Computed values

Within r2SCAN+rVV10, the reaction C=C + H2O → C(OH)-CH of one molecule with one C=C bond in hydrogenated a-C containing 36 atom % H (C$_{96}$H$_{54}$ supercell) (at one 1.35 Å bond picked for a low transition state, with the attacked C bonded to 3 C, and the double bond's other C to 3 C at angles of 109° and 115° to the bond, at the transition state) (remark: the glass is a bond-switching model) is found to have a Bader charge on the attacked C atom of -0.06 e, a Bader charge of the double bond's other C of -0.05 e, a Bader charge on the O atom of the molecule of -1.23 e and an AIM charge on the hydrogen atom being transferred of 0.22 e.